Computed values

Within PBE+D3(BJ), LaZn2 (No. 191) (sheared by +2.25% between the [1-100] and [0001] axes) is found to have a density of states within about 0.2 eV of the Fermi energy of 0.827 states/eV per atom and an average Fermi velocity of 4.004 10⁵ m/s.
ScZr2C3 (I4/mmm) (+4.5% biaxial strain in the (110) plane, other dimensions held) was studied in GGA-PBE, where its density of states within about 0.2 eV of the Fermi energy equals 0.353 states/eV per atom.
NiWMo2 (No. 35) (under uniaxial strain of -1.6% in the [100] direction) was studied in r²SCAN, where its density of states within about 0.2 eV of the Fermi energy equals 0.717 states/eV per atom and its average Fermi velocity equals 4.843 10⁵ m/s.
ErCuSn (No. 216) was studied in WC, where its density of states within about 0.2 eV of the Fermi energy equals 6.020 states/eV per atom, its average Fermi velocity equals 0.358 10⁵ m/s, its spin polarization ratio near the Fermi energy equals -94.76 % and its max. atomic spin moment m_s equals 2.555 μ_B.
PtTe (R-3m) (+1% biaxial strain in the (0001) plane) was studied in PBE+D3(BJ), where its density of states within about 0.2 eV of the Fermi energy equals 0.480 states/eV per atom, its average Fermi velocity equals 8.228 10⁵ m/s, its strain energy per atom equals 1.954 meV/atom and its mean in-plane stress (negative in compression) equals 1.543 GPa.
Within GGA-PBEsol, Zr4CSb4 (No. 139) (using the Zr4CAs4 cell parameters) is found to have a density of states within about 0.2 eV of the Fermi energy of 0.745 states/eV per atom.
PbCdTe2 (No. 166) (+1% equibiaxial strain in (0001), other strain components zero) was studied in GGA-PBEsol (remark: doubtful), where its density of states within about 0.2 eV of the Fermi energy equals 0.098 states/eV per atom.
Within LDA, YFeO3 (No. 194) (FM state) is found to have a density of states within about 0.2 eV of the Fermi energy of 0.624 states/eV per atom, a spin polarization ratio near the Fermi energy of 11.04 % and a max. atomic spin moment m_s of 3.272 μ_B.
Sc3TiN4 (No. 221) was studied in LDA (remark: doubtful), where its density of states within about 0.2 eV of the Fermi energy equals 0.157 states/eV per atom.
Within r2SCAN+rVV10, Sr2HfRuO6 (I4/m) is found to have a density of states within about 0.2 eV of the Fermi energy of 0.285 states/eV per atom, a spin polarization ratio near the Fermi energy of -100 % and a max. atomic spin moment m_s of 1.479 μ_B.
Within GGA-PBE, RuCu3 (P4/mmm) is found to have a density of states within about 0.2 eV of the Fermi energy of 0.800 states/eV per atom and an average Fermi velocity of 4.231 10⁵ m/s.
Within GGA-PBE, PtBi (No. 194) (using the PtSn cell parameters) is found to have a density of states within about 0.2 eV of the Fermi energy of 0.444 states/eV per atom and an average Fermi velocity of 8.726 10⁵ m/s.
Within GGA-PBE, MnWC2 (Amm2) is found to have a density of states within about 0.2 eV of the Fermi energy of 0.443 states/eV per atom and an average Fermi velocity of 3.860 10⁵ m/s.
GeC (No. 187) was studied in r²SCAN, where its density of states within about 0.2 eV of the Fermi energy equals 0.343 states/eV per atom and its average Fermi velocity equals 10.55 10⁵ m/s.
Within LDA, HfTi3NbN5 (R3m) (-0.5% biaxial strain in the (0001) plane) is found to have a density of states within about 0.2 eV of the Fermi energy of 0.393 states/eV per atom.
Within GGA-PBE, B2 NiGa (Pm-3m) (-2% biaxial strain in the (110) plane) is found to have a density of states within about 0.2 eV of the Fermi energy of 0.415 states/eV per atom and an average Fermi velocity of 7.383 10⁵ m/s.
NiSi (No. 59) was studied in GGA-PBEsol, where its density of states within about 0.2 eV of the Fermi energy equals 0.286 states/eV per atom and its average Fermi velocity equals 5.741 10⁵ m/s.
MoCo2Ni (Pmm2) (on the lattice of MnCo2Ni) was studied in GGA-PBEsol, where its density of states within about 0.2 eV of the Fermi energy equals 1.150 states/eV per atom, its average Fermi velocity equals 2.540 10⁵ m/s, its spin polarization ratio near the Fermi energy equals -21.17 % and its max. atomic spin moment m_s equals 1.107 μ_B.
TaNbCo6 (No. 187) (under uniaxial strain of -1.5% in the [11-20] direction) was studied in rSCAN, where its density of states within about 0.2 eV of the Fermi energy equals 0.853 states/eV per atom.
Within LDA, HfMoCN (R3m) is found to have a density of states within about 0.2 eV of the Fermi energy of 0.397 states/eV per atom and an average Fermi velocity of 5.087 10⁵ m/s.
NiCuAl2 (P4/mmm) was studied in GGA-PBEsol, where its density of states within about 0.2 eV of the Fermi energy equals 0.223 states/eV per atom, its average Fermi velocity equals 9.280 10⁵ m/s, its G_H equals 69.00 GPa, its VRH Young's modulus equals 179.9 GPa, its elastic modulus C11 equals 200.4 GPa and its elastic modulus C12 equals 129.6 GPa.
Nb6GaPb (No. 200) was studied in GGA-PBE, where its density of states within about 0.2 eV of the Fermi energy equals 1.512 states/eV per atom.
MnFe2 (No. 69) ((001) in-plane biaxial strain of -4.5%) was studied in GGA-PBEsol, where its density of states within about 0.2 eV of the Fermi energy equals 1.164 states/eV per atom, its average Fermi velocity equals 3.370 10⁵ m/s, its spin polarization ratio near the Fermi energy equals 25.91 %, its max. atomic spin moment m_s equals 1.945 μ_B, its strain energy per atom equals 77.94 meV/atom and its mean in-plane stress (negative in compression) equals -28.76 GPa.
Within GGA-PBE, TiZr2HfSi4 (No. 25) is found to have a density of states within about 0.2 eV of the Fermi energy of 0.452 states/eV per atom.
Within GGA-PBE, Li2Cd2NSb (No. 160) is found to have a density of states within about 0.2 eV of the Fermi energy of 0.195 states/eV per atom.
LiTl3Ga3Bi (No. 99) (sheared by +1.2% between the [110] and [001] axes) was studied in GGA-PBEsol (remark: doubtful), where its density of states within about 0.2 eV of the Fermi energy equals 0.264 states/eV per atom.
MoN (P63/mmc) (-1.6% biaxial strain in the (0001) plane) was studied in GGA-PBEsol, where its density of states within about 0.2 eV of the Fermi energy equals 0.362 states/eV per atom, its strain energy per atom equals 12.21 meV/atom and its mean in-plane stress (negative in compression) equals -12.88 GPa.
Hf2TiN3 (No. 164) ((0001) in-plane biaxial strain of -3%) was studied in GGA-PBE, where its density of states within about 0.2 eV of the Fermi energy equals 0.325 states/eV per atom.
Within LDA (VWN), Cu6GaGe (No. 25) (using the Cu6GaSn cell parameters) is found to have a density of states within about 0.2 eV of the Fermi energy of 0.294 states/eV per atom.
Within GGA-PBE, C15 HfNi2 (No. 227) is found to have a density of states within about 0.2 eV of the Fermi energy of 0.635 states/eV per atom.
Ag4In (No. 187) was studied in r²SCAN, where its density of states within about 0.2 eV of the Fermi energy equals 0.236 states/eV per atom.
BaSrTa2O6 (No. 225) was studied in GGA-PBEsol, where its density of states within about 0.2 eV of the Fermi energy equals 0.221 states/eV per atom, its G_H equals 97.95 GPa, its VRH Young's modulus equals 252.6 GPa, its VRH Poisson's ratio equals 0.289, its longitudinal wave speed c_L in a polycrystal equals 6.215 km s⁻¹ and its polycrystalline transverse sound velocity equals 3.384 km s⁻¹.